When an interstitial cobalt atom at an extrinsic-type stacking fault lying in the (111) plane of germanium (Ge) (Fd-3m) (charge +1) is calculated with r2SCAN meta-GGA, the Bader charge of Co at the lowest-energy site in or adjacent to the fault is 0.37 e, the d_NN for Co on the lowest-energy site in or beside the fault is 2.519 angstrom, the net atomic charge of Co from Bader analysis, far from the fault is 0.37 e and the nearest-neighbor distance of Co far from the fault is 2.521 angstrom.

When a surface Co atom (bonded to 7 Si, and to Al of the adsorbate; 0.5 Å below the adsorbate-free surface's top heavy atom) beside reacted AlMeCl2 (split into AlCl2 (on Co) and CH3 (on Si)) on clean CoSi2(111) surface with Si–Co–Si trilayer termination (coverage 0.91 per nm²) is calculated with r2SCAN on r2SCAN+rVV10 geometries (remark: other products may be lower), the ground-state partial charge on Co from Bader analysis is -1.51 e and the Co Bader charge (core-hole state, incl. hole charge) is -1.12 e.

We ran r2SCAN on r2SCAN+rVV10 geometries on a surface Co atom (bonded to H and 9 Co; level with the adsorbate-free surface's top heavy atom; one of 3 alike) beside the adsorbed product of the step SiHMe3 → SiMe3* + H* on bare Co(0001) slab (coverage 1.19 per nm²) (remark: the product may have lower forms) and found that its ground-state partial charge on Co from Bader analysis is 0.06 e, its Co Bader charge (core-hole state, incl. hole charge) is -0.05 e, its ground-state spin moment on the cobalt atom is 1.78 μ_B and its μ_spin(Co) with the core hole is 0.47 μ_B.

We ran r2SCAN meta-GGA on Co diffusing by the vacancy mechanism in ruthenium monosilicide (RuSi) (Pm-3m) (on Ru's site, paired with a vacancy of Ru) and found that its net Bader charge of the Co atom in the transition state is -0.40 e, its magnetic moment of Co at the transition state is 0.63 μ_B, its relaxation volume at the saddle point is -1.0 Å3, its minimum Co-Si distance at the transition state is 2.39 angstrom and its minimum Co-Ru distance at the transition state is 2.79 angstrom.